| compound | case | functional | remark | result |
|---|---|---|---|---|
| In2TeSe | 2D slab | DFT-PBE | - | computed energy gap 1.37 eV |
| monoclinic WNiO4 | neutral W antisite on the Ni site, supercell size: 24 atoms | r2SCAN+rVV10 | not the ground state; doubtful: the result may have an error that comes from the set-up or the analysis | highest spin magnetic moment among all atomic sites 1.559 Bohr magnetons |
| 4H(b)-TaSe2 | neutral Ta vacancy (site 2 of 2), supercell size: 36 atoms | optB88-vdW | - | electronic DOS in a window of about ±0.4 eV centered on the Fermi energy 0.544 states/eV per atom |
| SnSe2 | Bi substituting for Sn in a sheet, 8.33% Bi | DFT (LDA) | doubtful | net spin magnetisation per cell 0.500 Bohr magnetons; highest spin magnetic moment among all atomic sites 0.069 Bohr magnetons |